DFT results

[r²SCAN+rVV10] (C5H5)Hf[N(CH3)2]3 adsorbed on a bare Al(111) slab, non-dissociative adsorption, θ = 0.91 nm⁻² (remark: this method missed its lab check): adsorption energy (negative if bound) = -0.90 eV
[optB86b-vdW on r²SCAN geometries] orthorhombic titanium monosilicide in No. 62, Ge_i migration, axes b < c < a (remark: not checked against measurements): migration barrier (along [010]) = 1.82 eV, migration barrier (in all three dimensions) = 2.09 eV, solution energy at the highest saddle (against bulk Ge) = 5.92 eV, energy of the true interstitial above the lowest form, where it takes a host atom's site = 0.53 eV, migration barrier as a true interstitial, never resting on a host atom's site = 1.29 eV
[r²SCAN on r²SCAN+rVV10 geometries] α-cristobalite SiO2(101) with 4.9 Q³ silanols/nm², Sb atom (in BrHOSb; bonded to O and Br, and to O of the surface) of the adsorbed product of the step O-SbBr2* + H2O → O-SbBr(OH)* + HBr (earlier: SbBr3 binds at O-H and loses Br as HBr), surface concentration Γ = 0.61 nm⁻² (remark: the product may have lower forms; less sure, as electrons probably drifted into a level that the hole pulls down): Bader charge of Sb (with the core hole, counting its charge) = 2.13 e, adsorbate's gain of Bader electrons with the core hole (which overstates the charge transfer) = 0.24
[DFT-PBEsol] cubic iridium in No. 225, surface step with line direction [1-10] on the (110) plane, vicinal (5 5 -1), 9.6 Å terraces, step height 1 ML, no reconstruction, avg. over Ir sites with CN = 7 for r_cut = 3.25 Å: outward displacement from the bulk site (normal to the vicinal surface) = -0.15 Å, mean change in its bond lengths from the bulk = -2.4 %, centre of its occupied d states (relative to the Fermi level) = -2.95 eV
[r²SCAN on r²SCAN+rVV10 geometries] bare Si0.5Ge0.5(100), with buckled dimers (p(2×2)), Cl atom (bonded to Al; one of 2 alike) of intact adsorbed AlCl3, coverage 0.82 per nm² (remark: one random arrangement of the alloy): Bader charge of Cl (ground state) = -0.80 e, Bader charge of Cl (with the core hole, counting its charge) = 0.02 e, adsorbate's gain of Bader electrons with the core hole (which overstates the charge transfer) = 0.28, range of the initial-state Cl 2p3/2 shifts over the like atoms (highest less lowest) = 0.28 eV
[PBEsol on r²SCAN+rVV10 geometries] a free-standing (0001) film of 4 cation layers cut from hexagonal (P-3m1) La2O3, indexed on a 3.9 × 3.9 × 6.1 Å cell, 2×2 cell, with 3 × (O replaced by NH) on each face per 53 Å² cell (remark: not checked against measurements): surface energy (mean of both faces, relative to the crystal and free NH3 and H2O at 0 K) = 2.3 J/m2, energy relative to the bulk hexagonal (P-3m1) phase and free NH3 and H2O at 0 K = 947.6 meV per cation, energy change from the bare film (per O replaced by NH, taking up NH3 and giving off H2O, negative if favorable) = 1.644 eV
[DFT (LDA)] polar Pca2₁ Hf0.75Zr0.25O2 containing Ba on 6.25% of cation sites together with compensating O-site vacancies on 3.12% of O sites, unstressed, one Hf23Zr7Ba2O62 special quasi-random structure, single-domain, long axis labelled 1, positive 3 along the polarization relative to the fluorite parent phase (remark: not checked against measurements): elastic constant C11 = 377 GPa, elastic constant C22 = 334 GPa, elastic constant C33 = 338 GPa, elastic constant C23 = 111 GPa, elastic constant C13 = 119 GPa, elastic constant C12 = 144 GPa
[r²SCAN+rVV10] freestanding Hf0.5Zr0.5O2 membrane with (110) faces and 8 cation layers, derived from the monoclinic P21/c polymorph, alternating Hf and Zr planes, 1 O adsorbed as peroxide on each surface per 38 Å² cell (remark: not checked against measurements): mean bond length in cation layer 1 (counted from the face with the higher vacuum level) = 2.092 Å, mean bond length in cation layer 2 (counted from the face with the higher vacuum level) = 2.150 Å, mean bond length in cation layer 3 (counted from the face with the higher vacuum level) = 2.126 Å, mean bond length in cation layer 4 (counted from the face with the higher vacuum level) = 2.129 Å, mean bond length in cation layer 5 (counted from the face with the higher vacuum level) = 2.129 Å, mean bond length in cation layer 6 (counted from the face with the higher vacuum level) = 2.127 Å
[r²SCAN+rVV10 on r²SCAN geometries] extra rhodium atom in amorphous SiOₓ where x = 1.5, ground-state site in each structural model, averaged over models (remark: not checked against measurements; the glass is a bond-switching model; charge or spin leaves the guest in some cells; inside a band): transition level above valence band (+3/+2) = -1.49 eV, transition level above valence band (+2/+1) = -0.49 eV
[RPBE//r²SCAN+rVV10] β-Si3N4(0001) with 6.0 NH2 and 6.0 NH per nm², reaction Si-N-H* + AlCl3 → Si-N-AlCl2* + HCl (next cycle's ligand exchange; following N-H* + SiCl4 → N-SiCl3* + HCl and then N-SiCl3* + NH3 → N-SiCl2(NH2)* + HCl and then N-SiCl2(NH2)* + NH3 → N-SiCl(NH2)2* + HCl and then N-SiCl(NH2)2* + NH3 → N-Si(NH2)3* + HCl; the grafted Si is bonded to one NH of the surface), 1.50 nm² cell (remark: r2SCAN+rVV10 missed its lab check on barriers): activation barrier (from the adsorbed state) = 0.89 eV, transition-state energy (relative to the separated reactants) = -0.48 eV, reverse barrier (from the adsorbed products) = 0.19 eV, overall barrier (largest rise from any state to a later one, desorption included) = 0.89 eV
[DD-r²SCAN] zinc-blende gallium phosphide, arsenic replacing gallium (As_Ga), total spin moment of 1 μB in the +1 charge state and 0 μB in the 0 charge state (remark: such values missed their lab check): emission width at 0 K (electron capture at charge +1) = 0.18 eV, emission width at 0 K (hole capture at charge 0) = 0.17 eV
[r²SCAN + Kubo-Greenwood on PBEsol geometries] cubic tantalum nitride in No. 225, chlorine atoms randomly occupying nitrogen lattice sites, 12.0 defects per 100 lattice sites, i.e. 24% of the N sublattice, static lattice, directionally averaged (remark: the perfect host distorts too; part may come from the host's own distortion; the lattice partly rebuilt itself on relaxing; a cell changed shape, which a film might not allow; not fully relaxed): residual resistivity = 278 μΩ cm, residual resistivity per defect concentration = 23 μΩ cm per % of sites